Calculations on the (10-10) surface of wurtzite InN (P63mc) (9.1 Å film) with GGA-PBE (remark: doubtful: it includes the strain energy of another functional's geometry) yield a specific surface energy of 1.28 J/m2.
With GGA-PBE, we obtain for Te2Se (No. 1) (remark: doubtful: the cell and its end members may not have kept one structure) an enthalpy of mixing ΔH_mix with respect to pure P3121 tellurium and P3121 selenium of -14.30 meV atom⁻¹.
Calculations on a (10-10) thin film of silicon dioxide (SiO2) (about 7 Å thick, with selenium in place of the outermost oxygen) with GGA-PBEsol yield an ionization potential (IP) of 6.11 eV.
With DFT-LDA, we obtain for Pb5S2Se2Te (No. 107) a calculated band gap of 0.28 eV.